Computed values

With PBEsol on HSE06 geometries, we obtain for C_Al–Zn_Al in alpha-Al₂O₃ [R-3c] (charge +3, spin 3/2, about C3 symmetry) (remark: a state with opposed spins is lower; the ground state is unsure) a total aluminum spin population of -0.01 electrons, a total carbon spin population of 0.00 electrons, a total oxygen spin population of 3.01 electrons and a total zinc spin population of 0.00 electrons. Calculations on Be_Al–Be_Al in AlN (charge -1, spin 1/2, about Cs symmetry) with HSE06 hybrid DFT yield a total aluminum spin population of 0.01 electrons, a total beryllium spin population of 0.01 electrons and a total nitrogen spin population of 0.98 electrons.